LaYAl₂O₆ (Imm2, no. 44), strained +5.4% in shear between [001] and [100] by GGA-PBEsol (remark: doubtful) -> shortest La–X distance (X in the first shell) 2.339 Å